At the DFT-PBE level, HgSn3S4 (space group R-3m) shows an energy of formation of -0.3 eV per atom.